When vacancy-assisted diffusion of substitutional Mg on La sites in hexagonal La2O3 (path: the lowest for long-range travel within one plane, charge -4) is calculated with PBEsol (remark: the pair may not be bound; a rival form or path lies close; not checked against measurements), the migration volume (positive if pressure raises the barrier) is 4.8 Å³, the slope of the migration barrier with tensile biaxial strain in the (001) plane is 120 meV/%, the slope of the migration barrier with tensile strain under uniaxial stress along [100] (minimum over orientations) is -4 meV/% and the slope of the migration barrier with tensile strain under uniaxial stress along [100] (maximum over orientations) is 59 meV/%.
When P21/c Hf0.5Zr0.5O2 co-doped with 12.5% La and 6.25% Ce on the cation sublattice, charge-compensated by vacancies on 3.12% of O sites (0 GPa, Hf13Zr13La4Ce2O62 quasirandom supercell, single configuration) is calculated with r²SCAN+rVV10 (remark: not checked against measurements), the Hill bulk modulus is 169 GPa and the Hill shear modulus is 79 GPa.
We ran LDA on r²SCAN+rVV10 geometries on (001)-oriented polar orthorhombic ZrO2 (space group Pca2_1) between short-circuited titanium-terminated TiN(111) electrodes (thickness: 8 cation planes, electrodes: TiN (B1) strained to the film, model: abrupt single-domain, P reference: cubic fluorite) (remark: the same calculation in HSE06 missed its lab check; a band edge is near the Fermi level in r2SCAN+rVV10, so carriers may spill into the film) and found that its electron barrier (interface that the polarization points away from) is 0.70 eV, its electron barrier (interface that the polarization points toward) is 0.23 eV, its hole barrier (interface that the polarization points away from) is 3.13 eV and its hole barrier (interface that the polarization points toward) is 3.60 eV.
When an O atom (bonded to 4 In at 2.14 to 2.29 Å) in amorphous In2O3 (quenched sample no. 3, free of defects) is calculated with r2SCAN (remark: such values missed their lab check; a learned potential made the glass), the quadrupole coupling C_Q of ¹⁷O is -1.94 MHz and the field-gradient asymmetry η is 0.21.
When the reaction Ta(N(CH3)2)(NH3)* → Ta(HN(CH3)2)(NH2)* on N-terminated ε-TaN(10-11) is calculated with optB88-vdW//rev-vdW-DF2 (remark: this method puts whole depositions too far uphill), the reaction energy (each species adsorbed separately) is -0.21 eV.
When Ge-H bond cleavage in Ge(SiH3)3-H (SiGe cluster model) by aqueous HF (reactants plus 3 explicit H2O, etchant conc. 1 M, direct non-adduct route) is calculated with ωB97M-V/SMD//B3LYP-D4 (remark: this method missed its lab check; the change with temperature is unreliable; ωB97M-V's barriers for Ge and SiGe are far above those from measured etch rates), the Gibbs energy barrier at 80 °C (largest rise from the reactants or any minimum reached first) is 157.4 kJ/mol and the log10 of the Eyring rate per bond in s⁻¹ (80 °C, 1 mol/L of etchant) is -10.4.
When the first transition state in the aqueous cleavage of the Si-Si bond of SiH3-SiH3 (a cluster model of silicon) by water (3 further explicit waters, in pure water, direct path with no adduct; at this point: Si-O forms, Si-Si breaks and 2 H transfers) is calculated with B3LYP-D4/C-PCM, the Si-Si distance (bond to the leaving group) is 2.935 Å, the magnitude of the imaginary frequency is 71 cm-1, the Si-O distance (forming bond) is 1.741 Å and the angle between the forming bond and the bond to the leaving group is 174 degrees.
When the point defect Fe_Si in α-quartz SiO2 (P3221) (charge -2, spin 2, about C2 symmetry, nucleus: Si with 4 O at 1.55 to 1.65 Å, 3.14 Å from the atom with the most spin, mean of 2 alike) is calculated with HSE06 (remark: the isotropic part lacks core polarization), the isotropic ²⁹Si hyperfine coupling a is -3.13 MHz and the axial ²⁹Si hyperfine coupling b (A∥ = a + 2b) is -0.45 MHz.